Simulation summary

crystal, space group, case, theory, remark, result
Nb5Mo3, Pmm2, -, PBEsol, -, volume 17 Å³/atom
PtRhScZn, "I4̄m2, No. 119", -, HSE06, -, volume 15 Å³/atom
AgAlMo₃Ti₃, "R3, No. 146", -, PET-MAD-S 1.6 (machine-learned potential), -, volume 16 Å³/atom
LaTiTaO6, P-31c, +0.5% biaxial strain in the (0001) plane, r2SCAN, -, "energy relative to the unstrained cell 0.668 meV/atom; mean in-plane stress, positive in tension 1.576 GPa"
thortveitite-type Ge₂O₇Sc₂, -, +1.5% biaxial strain parallel to (100), MACE-MPA-0+D3(BJ) (machine-learned potential), -, "energy relative to the unstrained cell 3.425 meV/atom; mean in-plane stress, positive in tension 2.871 GPa"
WC-type SeZr, "P6̄m2, No. 187", -, RPA@r2SCAN, -, energy of formation -1.6 eV/atom
Hg₄MgSe₄Te, "Imm2, No. 44", -, MACE-MPA-0 (machine-learned potential), -, shear modulus (Hill average) 13.80 GPa; Young's modulus (Hill average) 36.97 GPa; Poisson's ratio (Hill average) 0.340; longitudinal speed of sound in a polycrystal 2.922 km/s; transverse speed of sound in a polycrystal 1.439 km/s; elastic Debye temperature 152.1 K
C₃NbTa₂, "P4/nmm, No. 129", -, PBEsol, -, resistivity from phonons at 300 K (in the basal plane) 14.17 μΩ cm; resistivity from phonons at 300 K (along c) 33.02 μΩ cm; electron-phonon coupling constant λ 0.634; electrons' mean free path at 300 K 5.539 nm
spinel Ga₂O₄Zn, "Fd3̄m, No. 227", "under uniaxial strain of +3% in the [110] direction, other dimensions fixed", B1WC, -, calculated smallest direct gap 3.935 eV
chalcopyrite AlCuS₂, -, "under uniaxial strain of +3% in the [001] direction, other dimensions fixed", PBEsol, -, "energy relative to the unstrained cell 6.132 meV/atom; uniaxial stress, positive in tension 3.583 GPa"
Ag₂CaS₂, "P3̄m1, No. 164", -, PBEsol, doubtful, static permittivity 16
MgRuGa, Pmmm, +0.8% biaxial strain in the (100) plane, HISS, -, calculated band gap 0.0 eV